orthorhombic BePd3 (No. 63) ((111)-oriented single crystal, current direction [1-10], completely diffuse boundary scattering at the surfaces) was studied in r²SCAN + a Boltzmann size-effect model (remark: not checked against measurements; its bulk resistivity comes from a calculation that missed its lab check), where its resistivity of a 5 nm wide square wire at 295 K equals 31.1 μΩ-cm, its resistivity of a 10 nm wide square wire at 295 K equals 18.2 μΩ-cm and its resistivity of a 20 nm wide square wire at 295 K equals 11.6 μΩ-cm.

orthorhombic CoYGe2 (No. 63) (monocrystalline, zero surface specularity, mean over crystallographic orientations) was studied in r²SCAN + a Boltzmann size-effect model (remark: not checked against measurements; its bulk resistivity comes from a calculation that missed its lab check), where its resistivity of a 5 nm wide square wire at 295 K equals 71.1 μΩ-cm, its resistivity of a 10 nm wide square wire at 295 K equals 49.7 μΩ-cm, its resistivity of a 20 nm wide square wire at 295 K equals 39.2 μΩ-cm and its resistivity of a 50 nm wide square wire at 295 K equals 33.3 μΩ-cm.

Within r²SCAN + a Boltzmann size-effect model, α-WB (I41/amd) ((100) top surface, current along [010], single crystal with fully diffuse surfaces) (remark: not checked against measurements; its bulk resistivity comes from a calculation that missed its lab check) is found to have a resistivity of a 5 nm wide square wire at 295 K of 31.6 μΩ-cm, a resistivity of a 10 nm wide square wire at 295 K of 22.3 μΩ-cm and a resistivity of a 20 nm wide square wire at 295 K of 17.5 μΩ-cm.

orthorhombic InNi2Lu2 (No. 65) ((100) top surface, current along [001], single crystal, fully diffuse surfaces, setting with a < b) was studied in r²SCAN + a Boltzmann size-effect model (remark: not checked against measurements; its bulk resistivity comes from a calculation that missed its lab check), where its resistivity of a 5 nm wide square wire at 295 K equals 22.0 μΩ-cm, its resistivity of a 10 nm wide square wire at 295 K equals 17.4 μΩ-cm and its resistivity of a 20 nm wide square wire at 295 K equals 14.8 μΩ-cm.

Within r²SCAN + a Boltzmann size-effect model, orthorhombic Nb3B4 (No. 71) ((001)-oriented single crystal, current direction [100], completely diffuse boundary scattering at the surfaces) (remark: not checked against measurements; its bulk resistivity comes from a calculation that missed its lab check) is found to have a resistivity of a 5 nm wide square wire at 295 K of 25.0 μΩ-cm, a resistivity of a 10 nm wide square wire at 295 K of 16.1 μΩ-cm and a resistivity of a 20 nm wide square wire at 295 K of 11.8 μΩ-cm.

Lu2Ni2Al (Immm) (averaged over orientations, single crystal with fully diffuse surfaces) was studied in RPBE + a Boltzmann size-effect model (remark: not checked against measurements; its bulk resistivity comes from a calculation that missed its lab check), where its resistivity of a 5 nm wide square wire at 295 K equals 61.6 μΩ-cm, its resistivity of a 10 nm wide square wire at 295 K equals 44.0 μΩ-cm, its resistivity of a 20 nm wide square wire at 295 K equals 35.2 μΩ-cm and its resistivity of a 50 nm wide square wire at 295 K equals 30.2 μΩ-cm.

Ta3B4 (Immm) ((100) top surface, current along [010], single crystal with fully diffuse surfaces) was studied in r²SCAN + a Boltzmann size-effect model (remark: not checked against measurements; its bulk resistivity comes from a calculation that missed its lab check), where its resistivity of a 5 nm wide square wire at 295 K equals 35.7 μΩ-cm, its resistivity of a 10 nm wide square wire at 295 K equals 22.6 μΩ-cm and its resistivity of a 20 nm wide square wire at 295 K equals 16.0 μΩ-cm.

Within r²SCAN + a Boltzmann size-effect model, rhombohedral CoPtO2 (platinum cobaltate) (No. 166) ((10-11)-oriented single crystal, current direction [-12-10], completely diffuse boundary scattering at the surfaces) (remark: not checked against measurements; its bulk resistivity comes from a calculation that missed its lab check) is found to have a resistivity of a 5 nm wide square wire at 295 K of 9.57 μΩ-cm, a resistivity of a 10 nm wide square wire at 295 K of 6.38 μΩ-cm and a resistivity of a 20 nm wide square wire at 295 K of 4.63 μΩ-cm.